Simulation summary

| compound | space group | system | experiment | method | calculated band-gap energy [eV] |
|---|---|---|---|---|---|
| MgHgBe2Te4 | P3m1 | - | - | rMGGAC | 1.8 |
| Au2RbK2CsP2 | Pm | -2% biaxial strain in the (001) plane | - | TASK | 1.7 |
| Sn2GeS5Se | P3m1 | - | - | CAM-B3LYP | 3.2 |
| CaMg2AsSb | P3m1 | - | - | evGW0@r²SCAN | 2.1 |
| Rh4Ti | I4/mmm | on the lattice of CrRh4 | - | HSE | 0.0 |
| Al2B3N5 | I-4m2 | +1% biaxial strain in the (100) plane | - | HSE | 3.7 |
| PdV8 | I4/mmm | at 1.5 GPa | - | r²SCAN+SOC | 0.0 |
| ZnAlPSe | R3m | +2.4% biaxial strain in the (0001) plane | - | r²SCAN0 | 3.7 |
| Hg2MgSTe2 | P3m1 | - | - | HSE | 0.6 |
| Zn2P2Se5S | P1 | - | - | DD-RSH-CAM | 2.7 |
| RbCsSe2 | Pmc21 | - | - | r²SCAN+D3(BJ) | 1.6 |
| NaIn2GaBr4 | P2/m | on the lattice of NaIn2GaI4 | - | DFT-LDA | 1.4 |
| Ti5TaC6 | P-3m1 | - | - | MS-B86bl | 0.0 |
| Ru2Mo | P63/mmc | - | - | r²SCAN-L | 0.0 |
| AlGaN2 | P3m1 | at 6 GPa | - | HSE06@PBE | 4.5 |
| Li2TiO3 (lithium metatitanate) | Imm2 | - | - | revM06 | 6.2 |
| Sr2Ta2O7 | C2/m | on the lattice of Ca2Ta2O7 | unstrained Sr2Ta2O7 (Cmcm): band gap = 4.6 eV (powder) | mBJ | 5.9 |
| ZnCd3STe3 | R3m | - | - | HSE | 1.1 |
| Ni3PdSi4 | Amm2 | +2% biaxial strain in the (100) plane | - | HSE12s | 0.0 |
| BN (boron nitride) | Fmm2 | -1% biaxial strain in the (010) plane | unstrained BN (phase not stated): band gap = 6.0 eV | r²SCAN | 4.0 |
| TiRu5 | Cmmm | - | - | DFT-LDA | 0.0 |
| AlGa3N2As2 | Pmm2 | - | - | HSE | 0.0 |
| Ag3Pd5 | Cmmm | -0.8% uniaxial strain along [010] | - | HISS | 0.0 |
| Li2H6PtO6 | P-3 | -2.25% biaxial strain in the (0001) plane, other dimensions held | - | GW (G0W0 from HSE06) | 6.1 |
| SnZr2S2Se4 | P3m1 | - | - | r²SCAN+D3(BJ) | 0.6 |
| In2PAs | P3m1 | -1.2% biaxial strain in the (0001) plane | - | HSE | 0.6 |
| GeSi2 | P-3m1 | - | - | SCAN+rVV10 | 0.7 |
| CdSn4Te5 | I4/m | - | - | HISS | 0.0 |
| RhFrF6 | R-3 | - | - | HSE | 2.0 |
| In2Ga4P3As3 | P3m1 | - | - | HSE03 | 0.8 |
| w-boron arsenide | - | -4.5% uniaxial strain along [0001] | unstrained BAs (cubic, F-43m): band gap = 1.81 eV | mBJ | 1.4 |
| Li2Ba2ZrS5 | C2/m | -1% biaxial strain in the (001) plane | - | DSH | 2.5 |